Computed values

ωB97M-V/C-PCM//B3LYP-D4 predicts that the aqueous oxidation of the Si-H bond of Si(OH)3-H by HO2⁻ (3 further explicit waters, etchant at 1 mol/L, multistep oxidation) (remark: this method missed its lab check; probably too high, as this functional overestimates saddles with a long O-O bond) has a Gibbs energy of the second transition state relative to the separated reactants (H-O forms, Si-H breaks, O-O breaks and H transfer, 25 °C) of 46.4 kJ/mol.
HSE06-D3(BJ)//r2SCAN+rVV10 predicts that the reaction O-H* + MoCl5 → O-MoCl4* + HCl at a full inhibitor layer of (dimethylamino)trimethylsilane (bound by SiMe3(NMe2) + H* → SiC3H9* + C2H7N; 2.5 per nm²), less one molecule per cell, on amorphous Si2N2O with 1.7 NH2, 3.4 OH and 3.4 NH per nm² (1.18 nm² cell) (remark: not checked against measurements; an unconfirmed saddle; its edge-sharing tetrahedra may be unusually reactive; one patch of a glass that a learned potential made; the slab has a lower form) has a transition-state energy (relative to the separated reactants) of -0.34 eV and a shift of the transition-state energy by the inhibitor (inhibited less uninhibited surface, each at its best site) of 0.74 eV.
DFT-r2SCAN gives tungsten diffusion by exchange with a vacancy in Os (space group #194) (Os-site substitutional–vacancy pair, vacancy also on the Os site) a Bader charge of W (at the transition state) of 1.04 e, a magnetic moment of W (at the transition state) of 0.0 μB, a relaxation volume (at the transition state) of 0.9 Å³ and a shortest W-Os distance (at the transition state) of 2.67 Å.
DFT-HSE06 predicts that the (V(La) + N(O)) complex in hexagonal La₂O₃ (space group #164) (lowest-energy configuration for each charge state) (remark: not checked against measurements) has a change in formation energy at a hydrostatic volume change of -1.5% (charge +2, Fermi level at the valence band top) of 90 meV, a change in formation energy at a hydrostatic volume change of +1.5% (charge +2, Fermi level at the valence band top) of -123 meV, a change in formation energy at -2% biaxial strain in the (001) plane (charge +2, Fermi level at the valence band top) of -96 meV, a change in formation energy at +2% biaxial strain in the (001) plane (charge +2, Fermi level at the valence band top) of 39 meV, a change in formation energy at -1% strain under uniaxial stress along [100] in the most favourable orientation (charge +2, Fermi level at the valence band top) of 54 meV and a change in formation energy at +1% strain under uniaxial stress along [100] in the most favourable orientation (charge +2, Fermi level at the valence band top) of 23 meV.
optB88-vdW//rev-vdW-DF2 predicts that the reaction Ir(cod)* → Ir* + cod* on Ir(211) (cod: 1,5-cyclooctadiene) (remark: the same calculation in rev-vdW-DF2 missed its lab check; only an estimate, as no saddle converged) has an activation barrier from the adsorbed reactant of 1.29 eV.
DFT-r2SCAN gives an O atom (bonded to 1 In and 2 Ga; 3.22 Å from the defect) (the higher in shift of 2 such) at an O vacancy holding one H (charge +1; as H on metal; the missing O was bonded to 1 In and 2 Ga; nearest metals Ga at 1.9 Å, Ga at 2.0 Å, In at 2.3 Å, In at 3.3 Å and Ga at 3.5 Å) in amorphous In-Ga oxide (In:Ga = 1:2) (remark: not checked against measurements; a learned potential made the glass; without the cell's charged background, about 0.2 eV higher per unit of positive charge; with the core hole its sign may differ) an initial-state O 1s binding-energy shift (relative to its element's mean in the defect-free film) of -0.20 eV and an initial-state O 1s binding-energy shift (relative to the same atom without the defect) of -0.01 eV.
rev-vdW-DF2 predicts that Al(CH3)Cp adsorbed on Al/Co-terminated CoAl(110) (remark: this method missed its lab check) has a formation energy (against Al(s), CH4(g) and H2(g)) of 3.59 eV.
DFT-r2SCAN gives the (Hᵢ + B(Si)) complex in HfSiO₄ (space group #141) (lowest-energy configuration for each charge state) (remark: one charge would lose its carrier to a band; not checked against measurements) a transition level above valence band (+1/0) of -0.06 eV, a pressure coefficient of the transition level's height above the valence band (+1/0) of 11 meV/GPa and a pressure coefficient of the transition level's depth below the conduction band (+1/0) of 14 meV/GPa.
PBEsol on rescaled r2SCAN geometries (VASP) gives Tl_C at the ISF on the (111) plane in C (space group #227) (net charge -1 e) (remark: not checked against measurements) a segregation energy (on the site nearest the fault plane, negative if bound) of -1.056 eV.
ωB97X-D3(BJ) gives gaseous GaBr3(OMe2) (name: tribromo(dimethyl ether)gallium) a zero-point energy of 2.338 eV.
PBEsol ΔSCF on HSE06 geometries predicts that a Si atom (bonded to 1 Cl at 2.06 Å and 3 Si at 2.32 to 2.41 Å; bonded to the added Cl; 0.8 Å into the Si from the interface) at a Si dangling bond (backed by three Si, a model of the Pb1 centre) with added Cl (charge 0; at the interface) in a stack of SiO₂/Si(001) interface (remark: atoms' shifts narrowly missed their lab check; one small model of the interface; the frozen core made Si's shifts 12% too large in test molecules) has a core-level Si 2p binding-energy shift (relative to the mean line inside the Si without the defect) of 0.80 eV, an initial-state part of the Si 2p shift (relative to the mean line inside the Si without the defect) of 0.49 eV and a final-state (screening) part of the Si 2p shift (relative to the mean line inside the Si without the defect) of 0.31 eV.
r2SCAN+rVV10 predicts that the reaction HF(g) → HF(surface, split or whole) on HF/hydroxylated β-Ga₂O₃(010) (HF coverage 1.5 nm⁻², initial terminal OH 5.8 nm⁻², initial bridging OH 5.8 nm⁻²) (surface unit cell of 1.37 nm²) (remark: not checked against measurements) has a mean reaction energy (from zero up to this coverage) of -1.51 eV and a mean reaction energy (from 0.7 per nm² up to this coverage) of -1.50 eV.